Calculated properties

formula, symmetry, case, theory, min. Al-Sb distance at max. stress (neighbors defined at zero strain) [Å], max. Al-Sb interatomic distance at max. stress (zero-strain neighbor list) [Å]
cubic aluminum antimonide (AlSb), No. 216, "in tension along [100], other stresses relaxed", DFT (r2SCAN), 2.89, 2.89